According to DFT (PBEsol), pyrite-type GeN2 (space group Pa-3) has a calculated bandgap energy of 2.39 eV.
Experimentally, bulk PbO2 (β, P42/mnm) has an optical gap of 1.7 eV. According to DFT (r2SCAN), a (100)-oriented surface of PbO2 (space group C2/m) (t_film = 7.8 Å) has a calculated bandgap energy of 0.75 eV.
At the hybrid DFT (HSE06) level, a (11-20)-oriented surface of Pt2Al3 (space group P-3m1) (t_film = 4.2 Å) shows a calculated bandgap energy of 0.00 eV.
At the vdW-DF3-opt2 level, a (100) film of HfGeTe (about 10 Å thick) shows a calculated bandgap energy of 0.00 eV.
According to hybrid DFT (HSE06), a (001)-oriented surface of MoGe2O6 (space group C2/c) (t_film = 5.3 Å) has a calculated bandgap energy of 2.93 eV.
According to GAM, a thin film exposing the (110) face of ScAuAg (~7 Å thick, outermost Ag replaced by Pd) has a calculated bandgap energy of 0.00 eV.
At the mBEEF level, YbHg3 (space group P63/mmc) (remark: 4f levels left out) shows a calculated bandgap energy of 0.00 eV.
According to BLYP, CdZn2S3 (space group R3m) has a calculated bandgap energy of 1.67 eV.
At the DFT (PBEsol) level, a thin film exposing the (10-10) face of FePt2 (~13 Å thick) shows a calculated bandgap energy of 0.00 eV.
At the DFT (r2SCAN) level, ZrV2Ru3 (space group P4/mmm) shows a calculated bandgap energy of 0.00 eV.
According to DFT (PBEsol), Sc2InN (space group Cmcm) has a calculated bandgap energy of 0.00 eV.
According to hybrid DFT (HSE06), the (110) surface of Mg2La3In (space group P4/mmm) (8.3 Å film) has a calculated bandgap energy of 0.00 eV.
According to DFT (PBEsol), a (010)-oriented surface of orthorhombic NiGe (t_film = 3.4 Å) has a calculated bandgap energy of 0.00 eV.
According to optB86b-vdW, Nb4W3 (space group R-3m) has a calculated bandgap energy of 0.00 eV.
At the HSE12s level, a (11-20)-oriented surface of Hf2ZrN2 (space group R3m) (t_film = 11.2 Å) shows a calculated bandgap energy of 0.00 eV.
At the hybrid DFT (HSE06) level, Y2Sc2Cu4O4Te3Se (space group I4mm) shows a calculated bandgap energy of 1.48 eV.
Experiment gives PbSnS2 (Pnma) an optical gap of 1.05 eV. At the HISS level, PbSnS2 (space group C2/m) shows a calculated bandgap energy of 0.29 eV.
According to DFT (LDA), WAl (space group Fd-3m) has a calculated bandgap energy of 0.00 eV.
According to hybrid DFT (HSE06), a (001)-oriented surface of NaLiTe (space group Pnma) (t_film = 8.3 Å) has a calculated bandgap energy of 2.79 eV.
At the GW (G0W0@r²SCAN) level, Na2O (space group P42/mnm) shows a calculated bandgap energy of 2.50 eV.
At the DFT (LDA) level, a (010)-oriented surface of YAlN2 (space group Pna21) (t_film = 10.5 Å) shows a calculated bandgap energy of 2.08 eV.
At the PBEsol+D3(BJ) level, Na2Te2AsPO10 (space group P1) shows a calculated bandgap energy of 3.55 eV.
According to HSE06+D3, a 2D sheet of Sr2ZnO2I2 (space group I4/mmm) (2-layer) has a calculated bandgap energy of 3.08 eV.
At the hybrid DFT (HSE06) level, a (10-10)-oriented surface of SnSiGe2 (space group P-3m1) (14.3 Å film with H-terminated surfaces) shows a calculated bandgap energy of 0.74 eV.
At the sX-LDA level, laurionite-type HPbOI shows a calculated bandgap energy of 3.32 eV.
According to HISS, Au2InSn (space group R3m) has a calculated bandgap energy of 0.00 eV.
According to hybrid DFT (HSE06), YBi5Sc2O12 (space group P1) has a calculated bandgap energy of 3.48 eV.
At the r²SCAN+rVV10 level, ReCr2O6 (space group P42/mnm) shows a calculated bandgap energy of 0.26 eV.
Measurements on bulk GaAs (F-43m) find a band gap of 1.42 eV (300 K, bulk). At the hybrid DFT (HSE06) level, a (100)-oriented surface of GaAs (space group P42/mnm) (t_film = 13.8 Å) shows a calculated bandgap energy of 1.63 eV.
At the MGGAC level, Ir4Bi3AsS4 (space group R3) shows a calculated bandgap energy of 1.40 eV.
According to hybrid DFT (HSE06), a (110)-oriented surface of Hf5Fe4Al (space group P4/mmm) (t_film = 8.8 Å) has a calculated bandgap energy of 0.00 eV.
According to hybrid DFT (HSE06), the (110) surface of Pb6S5 (space group C2/m) (17.6 Å film) has a calculated bandgap energy of 0.00 eV.